Calculated properties

r2SCAN+D4+SOC run on C12H8AuN5O3 (C2, monoclinic), (001) biaxial strain, ε = +1.5% finished: strain energy Es = 0.485 meV atom⁻¹, mean biaxial stress (tension positive) = 0.449 GPa
MACE-MPA-0 (machine-learned potential) run on Co4MoNi2W (Cmmm, orthorhombic), (010) biaxial strain, ε = +2.4% finished: strain energy Es = 15.68 meV atom⁻¹, mean biaxial stress (tension positive) = 7.902 GPa